Simulation summary

crystal  space group  case  functional  remark  result
Ni2Cu2Zn3Ge  No. 123  (110) facet  RPBE  relaxed again to a volume 10% larger than its try's  energy of adsorption of CO (GGA-RPBE) -0.91 eV
Ca2Pd3Ag14  No. 166  -  RPBE  −0.87 eV on another face  energy of adsorption of CO (GGA-RPBE) -1.17 eV
Sc4Hf3WN8  No. 166  (01-12) facet  RPBE  -  energy of adsorption of CO (GGA-RPBE) -1.76 eV
PaPdGa4Sn  P4/mmm  (112) surface  RPBE  -  energy of adsorption of CO (GGA-RPBE) -0.86 eV
RhTe  No. 164  (0001) facet  RPBE  -  energy of adsorption of CO (GGA-RPBE) -0.06 eV
CoAu3Sb8  No. 148  (10-11) facet, slab: large  RPBE  -  energy of adsorption of CO (GGA-RPBE) -1.18 eV
Sn2SbTe  No. 166  (0001) facet  RPBE  -  energy of adsorption of CO (GGA-RPBE) -0.01 eV; energy of adsorption of COOH (GGA-RPBE) 0.38 eV; ΔE_CO* − ΔE_COOH* calculated with RPBE -0.39 eV
Nb4N5  No. 87  (001) facet, slab: large  RPBE  -  energy of adsorption of CO (GGA-RPBE) -0.67 eV
Rh3Al2Sn  No. 123  (001) facet  RPBE  -  energy of adsorption of CO (GGA-RPBE) -0.01 eV
CuAu6Ga2  P-62m  (10-11) surface, slab: large  RPBE  -  energy of adsorption of CO (GGA-RPBE) -0.32 eV
BaTiSb2  No. 122  (110) facet  RPBE  relaxed again to a c axis 11% longer than its try's  energy of adsorption of CO (GGA-RPBE) -1.09 eV
TlTi6O4N4  Pmmn  (010) surface  RPBE  -  energy of adsorption of CO (GGA-RPBE) -0.02 eV
AgBi2Te4  C2/m  (100) surface  RPBE  -  energy of adsorption of CO (GGA-RPBE) -0.01 eV; energy of adsorption of COOH (GGA-RPBE) -0.07 eV; ΔE_CO* − ΔE_COOH* calculated with RPBE 0.06 eV
Ba2Hg5In  No. 59  (001) facet  RPBE  relaxed again to an a axis 8% longer than its try's  energy of adsorption of CO (GGA-RPBE) -0.25 eV
Ta2GeB2  Pmmn  (001) surface, slab: large  RPBE  -  energy of adsorption of CO (GGA-RPBE) -0.01 eV
WRu3  No. 194  (0001) facet, slab: large  RPBE  -  energy of adsorption of CO (GGA-RPBE) -1.71 eV
Ru2SnP2  No. 139  (001) facet  RPBE  -  energy of adsorption of CO (GGA-RPBE) -0.02 eV; energy of adsorption of COOH (GGA-RPBE) -0.23 eV; ΔE_CO* − ΔE_COOH* calculated with RPBE 0.21 eV
PbBi8Sc7Te24  No. 160  (0001) facet  RPBE  -  energy of adsorption of CO (GGA-RPBE) -0.01 eV
CeMo6Se6S2  No. 148  (11-20) facet  RPBE  relaxed again to a volume 9% larger than its try's  energy of adsorption of CO (GGA-RPBE) -1.04 eV
CuPdO2  No. 47  (100) facet  RPBE  -  energy of adsorption of CO (GGA-RPBE) -0.37 eV; energy of adsorption of COOH (GGA-RPBE) -0.79 eV; ΔE_CO* − ΔE_COOH* calculated with RPBE 0.42 eV
Li3Hf9N11  No. 186  (0001) facet  RPBE  -  energy of adsorption of CO (GGA-RPBE) -0.38 eV
TiMoN2  No. 25  (101) facet  RPBE  -  energy of adsorption of CO (GGA-RPBE) -2.11 eV
Sn2AsTe  R-3m  (0001) surface  RPBE  -  energy of adsorption of CO (GGA-RPBE) -0.01 eV; energy of adsorption of COOH (GGA-RPBE) 0.23 eV; ΔE_CO* − ΔE_COOH* calculated with RPBE -0.24 eV
InSn4Te  R-3m  (0001) surface  RPBE  -  energy of adsorption of CO (GGA-RPBE) -0.01 eV; energy of adsorption of COOH (GGA-RPBE) 1.30 eV; ΔE_CO* − ΔE_COOH* calculated with RPBE -1.31 eV
Rh8CdZn7Sb8  Fm-3m  -  RPBE  -  energy of adsorption of CO (GGA-RPBE) -1.41 eV
Ti2CdN  P63/mmc  (0001) surface  RPBE  -  energy of adsorption of CO (GGA-RPBE) -2.36 eV
Pd5PtSnSi2  Pm  (111) surface  RPBE  -  energy of adsorption of CO (GGA-RPBE) -1.14 eV
SrHg2In  Cmcm  (112) surface  RPBE  relaxed again to a volume 14% larger than its try's  energy of adsorption of CO (GGA-RPBE) -0.27 eV
Y4Ir3  No. 139  (001) facet, slab: large  RPBE  -  energy of adsorption of CO (GGA-RPBE) -1.89 eV
Ru4Zn2Si3  No. 139  (001) facet, slab: large  RPBE  -  energy of adsorption of CO (GGA-RPBE) -0.19 eV
Sn5As6  No. 164  (0001) facet  RPBE  -  energy of adsorption of CO (GGA-RPBE) -0.01 eV; energy of adsorption of COOH (GGA-RPBE) 0.62 eV; ΔE_CO* − ΔE_COOH* calculated with RPBE -0.63 eV
Y4Pt9Al24  C2/m  (001) surface  RPBE  -  energy of adsorption of CO (GGA-RPBE) -0.55 eV